IrSi (Pnma), substitutional Bi on the Ir site
functional: PBEsol on r2SCAN geometries
remark: not checked against measurements
Bi impurity formation energy, referenced to bulk Bi and bulk Ir: 4.22 eV

tantalum nitride (TaN) (P-6m2, no. 187), Au(Ta) center
functional: PBEsol on r2SCAN geometries
remark: not checked against measurements
Au impurity formation energy, referenced to bulk Au and bulk Ta: 5.56 eV

an extra Ir atom in amorphous WO3, charge +3, Fermi level at mid-gap, mean over cells' lowest sites
functional: r2SCAN+rVV10 on r2SCAN geometries
remark: not checked against measurements; a learned potential made the glass; the glass settled further in some cells
E_sol (ref. bulk Ir): -0.59 eV
formation energy with μ_Ir set to the energy of an isolated Ir atom: -8.17 eV

dinickel silicide (Ni2Si) (Pnma, no. 62), Ru(i) center
functional: RPBE on r2SCAN geometries
remark: not checked against measurements; it pushes an atom of Ni off its site
dissolution energy of Ru, referenced to bulk Ru: 2.76 eV